First-principles data

[r2SCAN] CuNbO3 [C2/m]: energy of a vacancy of O in a face = 5.01 eV
[PET-MAD, by classical dynamics] Y4CoGa12 [Im-3m], temperature: 1200: mean linear thermal expansion from 300 K to 1200 K in dynamics under a universal potential = 19.7 10⁻⁶/K